Simulation summary

Calculations on near-interface Al vacancy in Al$_2$O$_3$/Al$_{0.25}$Ga$_{0.75}$N(0001) (3.4 Å into the Al0.25Ga0.75N from interface 1, the Ga face, (0001), of Al0.25Ga0.75N against Al2O3, at a site bonded to 4 N) with HSE (remark: one site in one model; this method missed its lab check) yield a vertical charge transition level above the Al$_{0.25}$Ga$_{0.75}$N VBM (charge 0 → -1) of 2.09 eV, a relaxation energy after the vertical transition from charge 0 to -1 of 0.70 eV, a vertical charge transition level above the Al$_{0.25}$Ga$_{0.75}$N VBM (charge -1 → 0) of 0.77 eV, a relaxation energy after the vertical transition from charge -1 to 0 of 0.62 eV and a ΔQ = (Σ m$_i$ ΔR_i²)^½ between charge states 0 and -1 of 2.3 amu^½ Å.